Computed values

[DFT-PBEsol] CuGaZn (P4/nmm), lattice parameters set to CuGaAl values: ρλ figure of merit for c-axis transport = 9.285 10⁻¹⁶ Ω m²
[DFT-r2SCAN] LuSi2SrZn2 (P-3m1): ρλ figure of merit for c-axis transport = 79.99 10⁻¹⁶ Ω m²
[DFT-r2SCAN] La2ScZn3 (P4/mmm): ρλ figure of merit for c-axis transport = 25.40 10⁻¹⁶ Ω m²
[DFT-r2SCAN] Hf2Ge (I4/mcm): ρλ figure of merit for c-axis transport = 10.61 10⁻¹⁶ Ω m²